Task: estimate the DFT (r2SCAN) result for Co at the symmetric [1-210] tilt grain boundary with (20-21) boundary plane in hcp Ru (solute concentration at the boundary of 1 atom/0.72 nm²) (remark: this method missed its lab check).
Answer: E_seg,min (from a bulk Ru substitutional site, negative if bound) -0.34 eV